Simulation summary

crystal & system & theory & ⟨r(Pt–N_ring)⟩ [angstrom] & average Pt–O distance to the hydroxo ligands [angstrom] & average platinum–water bond length [angstrom] & number of hydrogen bonds donated to outer-sphere water molecules & H-bond count with outer waters (solute as acceptor) \\
\hline
aqueous [Pt(C3H4N2)(OH)(H2O)2]⁺ & square planar, singlet, ligand bound by 1 ring N, protonated at ring N; ligand, in any protonation state: pyrazole & B3LYP-D4/C-PCM with 12 explicit outer waters & 1.993 & 2.007 & 2.079 & 5 & 2 \\